DFT results

Calculations on a surface Al atom (bonded to 6 Al, and to Cl of the adsorbate; 0.3 Å above the adsorbate-free surface's top heavy atom) beside the adsorbed product of the step MoOCl4 → MoOCl3* + Cl* on bare Al(111) (coverage 0.91 per nm²) with r2SCAN+rVV10 (remark: the product may have lower forms) yield a shortest bond length Al-Al of 2.79 Å, a longest bond length Al-Al of 2.87 Å and a bond length Al-Cl (to the adsorbate) of 2.19 Å.

Calculations on Ti<sub>6</sub>Si<sub>2</sub>B [P-62m, hexagonal] (r2SCAN-relaxed structure) with LAK yield a product ρλ of resistivity and mean free path (constant mean free path, along a) of 44.7 ×10⁻¹⁶ Ω m², a product ρλ of resistivity and mean free path (constant mean free path, along c) of 7.88 ×10⁻¹⁶ Ω m² and a product ρλ of resistivity and mean free path (constant mean free path, from the conductivity's mean over directions) of 17.5 ×10⁻¹⁶ Ω m².

With r2SCAN+rVV10, we obtain for the reaction NH2* + H* → NH3(g) (recombinative desorption) at two neighbouring top atoms (Ga-NH2 and Ga-H) on otherwise hydrogen-covered In<sub>0.25</sub>Ga<sub>0.75</sub>N(0001) surface (θ_H = 0.75 ML, cell area 1.11 nm²) (remark: not checked against measurements; one random arrangement of the alloy) a reaction energy (to the separated products) of 2.63 eV, a reaction energy (to the adsorbed products, before desorption) of 0.88 eV and a desorption energy of the gaseous product of 1.75 eV.

With rev-vdW-DF2, we obtain for the Cl adatom on the mixed Al/Ni-terminated NiAl(110) surface (1.4 Cl atoms per nm², energetically preferred site) (remark: this method missed its lab check on pure metals) an adsorption energy (Cl taken from gaseous HCl minus ½ H2, negative if exothermic) of -1.08 eV.

With r2SCAN ΔSCF on r2SCAN+rVV10 geometries, we obtain for a surface Al atom (bonded to 4 O and F, and to N of the adsorbate; 1.7 Å below the adsorbate-free surface's top heavy atom) beside intact adsorbed aniline on non-crystalline Al<sub>2</sub>O<sub>3</sub> carrying 7.2 fluorine atoms per nm² of surface (surface concentration Γ = 0.90 nm⁻²) (remark: its lab check passed, but had no case like this; one small patch, and a learned potential made the glass; the surface is metastable, as it has a lower form; a bond of the surface opens) a core-level Al 2p3/2 binding-energy shift (relative to the substrate's own line) of 0.34 eV, an initial-state part of the Al 2p3/2 shift (relative to the substrate's own line) of 0.30 eV and a final-state (screening) part of the Al 2p3/2 shift (relative to the substrate's own line) of 0.04 eV.

With PBEsol, we obtain for CaNi<sub>2</sub>P<sub>2</sub> [I4/mmm, tetragonal] (remark: not checked against measurements) a Fermi surface area summed over both spins of 25.3 Å⁻², a mean Fermi velocity of 5.42 ×10⁵ m/s and a density of states at the Fermi level of 0.410 states/(eV atom).

Calculations on an interstitial gold atom in α-quartz silica [P3<sub>2</sub>21, trigonal] (charge +2, spin 1/2, about C2 symmetry, nucleus: Si with 4 O at 1.59 to 1.66 Å, 3.33 Å from the atom with the most spin, mean of 2 alike) with HSE06 (remark: the isotropic part lacks core polarization) yield an isotropic ²⁹Si hyperfine coupling a of 3.02 MHz and an axial ²⁹Si hyperfine coupling b (A∥ = a + 2b) of -0.30 MHz.

With PBEsol, we obtain for Nb<sub>2</sub>PdS<sub>6</sub> [C2/m, monoclinic] (r2SCAN-relaxed structure, b < c < a) (remark: without dispersion, so weakly bound layers or chains may lie too far apart; it has a gap, or nearly one, in some functional, so may be no metal) a product ρλ of resistivity and mean free path (constant mean free path, from the conductivity's mean over directions) of 54.8 ×10⁻¹⁶ Ω m².

With RPBE//rev-vdW-DF2, we obtain for the reaction Al(CH2CHCH2)I2* → Al(CH2CHCH2)I* + I* on Al/Rh-terminated RhAl(110) (remark: this method puts whole depositions too far uphill) a reaction energy (each species adsorbed separately) of -0.03 eV.

With a collision-limit estimate on CCSD(T)//PBE0-D3(BJ), we obtain for the gas-phase reaction Ge(dmp)2 → Ge(dmp) + dmp (dmp: 3-dimethylaminopropyl) (remark: not checked against measurements) a log10 of an upper bound on the high-pressure rate constant in s⁻¹ (200 °C) of -9.2, a log10 of an upper bound on the high-pressure rate constant in s⁻¹ (300 °C) of -3.8 and a log10 of an upper bound on the high-pressure rate constant in s⁻¹ (400 °C) of 0.0.

Calculations on substitutional H (H_Mo) in the off-centre configuration in trimolybdenum silicide [Pm-3n, cubic] with LAK + defect scattering theory (remark: not checked against measurements) yield a residual resistivity in the dilute limit of 19.2 μΩ cm per at.%.

With HSE06 on r2SCAN geometries, we obtain for an O atom (bonded to 3 Ga at 1.84 to 1.90 Å) in amorphous Ga<sub>2</sub>O<sub>3</sub> (no defects, quench #4) (remark: such values missed their lab check; a learned potential made the glass) a quadrupole coupling C_Q of ¹⁷O of 6.31 MHz.

Calculations on the conversion of adsorbed Ta(CH3)3Cl2 and adsorbed AlCl2 into adsorbed Ta(CH3)3Cl and adsorbed AlCl3 on Al-terminated Al3Ta(110) with r2SCAN+rVV10//rev-vdW-DF2 (remark: this method puts whole depositions too far uphill; an adsorbed state has a lower form, perhaps behind a barrier) yield a reaction energy (each species adsorbed separately) of -2.40 eV.

With r2SCAN with spin–orbit coupling, we obtain for YAuAl [Pnma, orthorhombic] (crystal structure from r2SCAN, cell edges b, a, c in order of increasing length) a ballistic conductance per area (across the (001) plane) of 0.277 ×10¹⁵ S/m², a ballistic conductance per area (across the (100) plane) of 0.269 ×10¹⁵ S/m², a ballistic conductance per area (across the (010) plane) of 0.541 ×10¹⁵ S/m², a ballistic conductance per area (across the (110) plane) of 0.475 ×10¹⁵ S/m², a ballistic conductance per area (across the (101) plane) of 0.278 ×10¹⁵ S/m² and a ballistic conductance per area (across the (011) plane) of 0.493 ×10¹⁵ S/m².

With transition-state theory on r2SCAN+rVV10, we obtain for ethanol adsorbed on β-Si<sub>3</sub>N<sub>4</sub>(0001) with mixed OH/NH termination (6.0 and 6.0 groups per nm², respectively) (10 Pa gas pressure, 1.50 nm² cell) (remark: not checked against measurements; the slab has a lower form) a log10 of the equilibrium fractional coverage by the intact molecule, ignoring reactions (250 °C) of -5.6.

With r2SCAN+rVV10, we obtain for isolated Fe atom on a suspended pristine 1T-HfSe<sub>2</sub> monolayer (at the saddle point for penetration through the sheet) a distance from the sheet's mid-plane of 0.34 Å, a Bader charge of Fe of 0.13 e, a Hirshfeld moment of Fe of 2.26 μB, a net spin moment of 2 μB, a shortest Fe-Se distance of 2.25 Å and a shortest Fe-Hf distance of 2.52 Å.

With r2SCAN+rVV10, we obtain for non-polar orthorhombic (Pbcn) HfO2 with In on 3.12% of the cation sites and Nb on 3.12% of the cation sites (stress-free, one quasi-random Hf30InNbO64 cell) a volume per cation site of 36.41 Å³.

Calculations on the complex formed by a missing silicon atom and carbon substituting for silicon in zinc-blende SiGe (alloy with ordered site occupancy, spin-only moment 1 μ_B at charge state -1, 0 μ_B at charge state -2) with DD-r2SCAN (remark: the spin is unsure; the same atoms are lower as another defect; a lower electronic state was found; such values missed their lab check) yield a relaxation energy (charge -1, from the geometry of charge -2) of 0.15 eV, a Huang Rhys factor (charge -1, from the geometry of charge -2) of 12, an effective phonon energy (charge -1, along the -1/-2 configuration coordinate) of 12 meV, a relaxation energy (charge -2, from the geometry of charge -1) of 0.23 eV, a Huang Rhys factor (charge -2, from the geometry of charge -1) of 17 and an effective phonon energy (charge -2, along the -1/-2 configuration coordinate) of 14 meV.

Calculations on H migration by the interstitial mechanism in Ti2CN [I41/amd] (no tunneling, in the fastest direction, along [001]) with PBEsol + harmonic transition-state theory on rescaled r2SCAN geometries and vibrations (remark: not checked against measurements; most of the impurity would be trapped at vacancies, so a measured diffusivity would be lower) yield a log10 of the diffusivity in m²/s (100 °C) of -11.6, a log10 of the diffusivity in m²/s (400 °C) of -9.3, a log10 of the diffusivity in m²/s (800 °C) of -8.2, an activation energy of diffusion (Arrhenius slope at 400 °C) of 0.38 eV and a log10 of the diffusion prefactor D0 in m²/s (400 °C) of -6.4.

With PBEsol, we obtain for the migration of a substitutional Sb impurity atom into a neighboring V_Nb in niobium [Im-3m, cubic] (jump distance 2.86 Å, fractional displacement (0.5, 0.5, 0.5)) (remark: not checked against measurements) an energy barrier of 0.76 eV.

Calculations on SiICH<sub>3</sub> adspecies on the Si-terminated (011) surface of PtSi (cell axes b < a < c) with rev-vdW-DF2 yield a shortest bond from adsorbate Si to surface Si of 2.33 Å, a shortest bond from adsorbate Si to surface Pt of 2.40 Å, a shortest bond from adsorbate I to surface Si of 2.86 Å, a C-H bond length within the adsorbate of 1.10 Å, a C-Si bond length within the adsorbate of 1.87 Å and a Si-I bond length within the adsorbate of 2.60 Å.

With LAK + defect scattering theory, we obtain for an interstitial oxygen atom in niobium disilicide [P6<sub>2</sub>22, hexagonal] (remark: not checked against measurements) a residual resistivity in the dilute limit (averaged over directions) of 39.2 μΩ cm per at.%.

Calculations on a single gas-phase pair of neutral Sr and Y atoms (lowest-lying state found, measured from the free-atom dissociation limit) with scalar-relativistic Hartree-Fock (remark: not checked against measurements) yield an interaction energy (1.3 Å apart) of 71.01 eV, an interaction energy (1.4 Å apart) of 50.40 eV, an interaction energy (1.5 Å apart) of 36.10 eV, an interaction energy (1.6 Å apart) of 26.10 eV, an interaction energy (1.8 Å apart) of 13.99 eV and an interaction energy (2 Å apart) of 7.694 eV.

With HSE06, we obtain for CaPdSi [P2<sub>1</sub>/c, monoclinic] (crystal structure from r2SCAN, cell edges b, a, c in order of increasing length) a product ρλ of resistivity and mean free path (constant mean free path, from the conductivity's mean over directions) of 28.8 ×10⁻¹⁶ Ω m².